Simulation summary

dissociation of adsorbed CH2CC into adsorbed CHCC and H on Ru(10-15)
functional: RPBE//rev-vdW-DF2
intrinsic activation energy of the surface step, from the adsorbed reactant: 0.93 eV

the reaction MoO2(CH3)Cl* → MoO2Cl* + CH3* on Mo(321)
functional: r2SCAN+rVV10//rev-vdW-DF2
remark: the same calculation in rev-vdW-DF2 missed its lab check; the barrier may be too low, as DFT didn't follow the whole path
intrinsic activation energy of the surface step, from the adsorbed reactant: 0.27 eV

the reaction Rh(cod)(Cp)* → Rh(Cp)* + cod* on Rh(211), cod: 1,5-cyclooctadiene
functional: rev-vdW-DF2
remark: this method missed its lab check; DFT didn't follow the whole path
intrinsic activation energy of the surface step, from the adsorbed reactant: 0.45 eV
apparent activation barrier, referenced to the gas-phase reactant: -2.71 eV